First-principles data

OH-terminated β-Ga2O3(010) with 5.8 terminal OH/nm² plus 5.8 bridging OH/nm², reaction O-H* + InEt3 → O-InEt2* + C2H6 (first ligand exchange), 1.37 nm² simulation cell / rev-vdW-DF2//r2SCAN+rVV10 (remark: r2SCAN+rVV10 missed its lab check on barriers) / activation barrier (from the adsorbed state) 0.53 eV / transition-state energy (relative to the separated reactants) -0.52 eV / reverse barrier (from the adsorbed products) 1.50 eV / overall barrier (largest rise from any state to a later one, desorption included) 0.53 eV
gaseous MoCl5(SMe), name: pentachloro(methanethiolato)molybdenum / binary-encounter-Bethe (BEB) theory on Hartree-Fock orbitals with an ωB97M-V threshold (remark: not checked against measurements; its ionization threshold is unsure; Hartree-Fock's electronic state may differ from DFT's; spin-contaminated) / peak total electron-impact ionization cross section 25.1 Å² / electron energy at the peak of the ionization cross section 72 eV
solid Sn(C12H26N2) (C12H26N2 has SMILES CC([N-]C(C)(C)C)C(C)[N-]C(C)(C)C), molecular crystal, sp. gr. P21/c, Z(primitive) = 8 / r2SCAN-D4//rev-vdW-DF2 (remark: the same calculation in rev-vdW-DF2 missed its lab check on differences between like compounds) / static sublimation energy (no vibrations) 91.2 kJ/mol / sublimation enthalpy at 298 K (estimated as the static energy minus 2RT) 86.3 kJ/mol / D4 dispersion part of the static sublimation energy 63.9 kJ/mol
elementary step AlClI3* → AlClI2* + I* at the Al/Co-terminated (110) surface of CoAl / optB88-vdW//rev-vdW-DF2 (remark: this method puts whole depositions too far uphill; an adsorbate has partly split) / reaction energy (each species adsorbed separately) -1.57 eV
reaction Mo(C6H6)2* → Mo(cyclo[CCHCHCHCHCH])(C6H6)* + H* on Mo(111) / rev-vdW-DF2 (remark: this method puts whole depositions too far uphill) / reaction energy (each species adsorbed separately) -3.91 eV
amorphous-phase Y2Si2O7, reaction Y-O + H2O → Y-OH + H-O of one molecule with one Y-O bond, single 2.39 Å bond chosen for low ETS, 8 O around the attacked Y, 1 Si and 2 Y around the leaving O, whose other bonds make 92° and 112° with this one / PBE0-D3(BJ) on r2SCAN+rVV10 geometries (remark: a learned potential made the glass) / calculated gap of the cell at Γ (before the molecule comes) 6.63 eV
reaction of the SiGe oxide model cluster Ge(OH)3-OSi(OH)3 with HF and H3O⁺ in water that breaks the Ge–O bond, microsolvated by 3 additional H2O, c(preassociated etchant) = 1 mol/L, associative path / PBE0-D3(BJ)/SMD//B3LYP-D4 (remark: this method missed its lab check) / Gibbs energy barrier at 25 °C (largest rise from the reactants or any minimum reached first) 32.0 kJ/mol / log10 of the Eyring rate per bond in s⁻¹ (25 °C, 1 mol/L of preassociated etchant) 7.2
wurtzite BeO, defect pair of hydrogen in an interstitial position and a fluorine-for-oxygen substitution, charge 0, atom: Be with 1 F at 1.56 Å and 3 O at 1.62 Å, 1.6 Å from the defect / PBEsol ΔSCF on r2SCAN geometries (remark: such values missed their lab check, which had only other elements) / core-level Be 1s binding-energy shift (relative to the perfect crystal) 0.40 eV
ligand redistribution WOF4(g) + AlH3(g) → WH(O)F3(g) + AlH2F(g) / transition-state theory with Eckart tunneling on PW6B95-D3(BJ)//ωB97X-D3(BJ) (remark: not checked against measurements; in ωB97M-V at 300 °C it's limited by collisions, so only an upper bound; overstated, as the saddle lies below the reactants) / log10 of the rate constant in cm³ molecule⁻¹ s⁻¹ (100 °C, high-pressure limit) -9.4 / log10 of the rate constant in cm³ molecule⁻¹ s⁻¹ (200 °C, high-pressure limit) -9.3 / log10 of the rate constant in cm³ molecule⁻¹ s⁻¹ (300 °C, high-pressure limit) -9.3 / log10 of the rate constant in cm³ molecule⁻¹ s⁻¹ (400 °C, high-pressure limit) -9.2
an O vacancy near the interface of monoclinic HfO2(001) on amorphous SiO2, 6.2 Å into the amorphous SiO2 from interface 1, at a site bonded to 2 Si / HSE06 (remark: one site in one model; one charge is only metastable; includes a wider rearrangement of the stack; not converged with the cell's size; this method missed its lab check) / transition level above valence band of monoclinic HfO2 (+2/+1) 6.31 eV / transition level below conduction band of monoclinic HfO2 (+2/+1) -0.63 eV / transition level above valence band of amorphous SiO2 (+2/+1) 6.86 eV / transition level below conduction band of amorphous SiO2 (+2/+1) 0.61 eV
amorphous In-Ga-Zn oxide (In:Ga:Zn = 3:2:1), O atom (neighbours In at 2.19 Å (which has 6 O), In at 2.19 Å (5 O), In at 2.23 Å (5 O), In at 2.50 Å (6 O), In at 2.54 Å (5 O); 2.64 Å from the defect) at interstitial H (charge -1; as H on metal; nearest metals In at 1.7 Å, In at 2.0 Å, Ga at 2.6 Å, Ga at 2.7 Å and Ga at 3.5 Å) / LAK on r2SCAN geometries (remark: such values missed their lab check; a learned potential made the glass; usually not the lowest form at this charge) / quadrupole coupling C_Q of ¹⁷O 2.74 MHz / field-gradient asymmetry η 0.15
Mn substituting for Al at the Σ5 (310)[001] symmetric tilt grain boundary in CsCl-type NiAl, 1.29 solute atoms per nm² / r2SCAN + Landauer transport (remark: this method missed its lab check on pure metals' clean boundaries; what a magnetic solute adds depends strongly on the functional; may not be converged) / specific resistance of one spin channel alone (spin up) 1.13 fΩ m² / specific resistance of one spin channel alone (spin down) 1.25 fΩ m²